- TiIrO4, (110)-oriented slab, about 9 Å thick ({100} on the underlying tetragonal axes): GGA-PBEsol work function 6.56 eV
- TaNbNi (space group Fmmm), (110) surface, 4.2 Å film: GGA-PBEsol work function 4.13 eV
- ScZrZn2 (space group P4/mmm, tetragonal), (1 1 0) surface, 6.9 Å film: r²SCAN work function 3.88 eV
- V4MoPt5 (space group P4/mmm, tetragonal), (1 1 0) surface, 3.8 Å film: vdW-DF-C09 work function 4.48 eV
- Cr2Al3 (space group P4132, cubic), (1 1 0) surface, 9.1 Å film: HSE12s work function 4.20 eV
- ScMoO2 (space group R-3m, rhombohedral), (11-20) surface, 9.1 Å film: HSE (remark: doubtful: a missing or small moment may come from starting with too little spin, or none) work function 2.30 eV
- SrCuGaN (space group P4/nmm, tetragonal), (1 0 0) surface, 7.5 Å film: r²SCAN+SOC work function 2.72 eV
- Mg3PtAl3Ge2 (space group P-62m), (10-10) surface, 11.7 Å film: r²SCAN+SOC work function 3.90 eV